wurtzite gallium nitride (P63mc, No. 186), Rh_Ga defect, charge -1, spin 3/2, about C3v symmetry, nucleus: Ga with 4 N at 1.95 to 1.97 Å, 5.16 Å from the atom with the most spin by hybrid DFT (HSE06) (remark: the isotropic part lacks core polarization) -> isotropic hyperfine parameter a(⁶⁹Ga) -1.88 MHz, Ga-69 dipolar hyperfine constant A_dip (A∥ = A_iso + 2A_dip) 0.19 MHz